Simulation summary

Formula	Symmetry	System	Functional	Surface energy [J/m²]
Sr7ZnIr16O48	P31m	(10-11) surface	r²SCAN	0.84
ScWC2(100)	No. 227	-	r²SCAN	1.32
CsNaF2(102)	No. 62	-	r2SCAN+rVV10	0.38
Sc2O3(011)	No. 33	-	r²SCAN	1.45
LiBiO3(032)	No. 56	-	r²SCAN	1.17
In4SbAs3	Pmn21	(210) surface	r2SCAN+rVV10	0.56
CaGe2O5	Pbam	(111) surface	r²SCAN	1.27
LaCoBe	P4/nmm	(001) surface, no spin	r²SCAN	0.37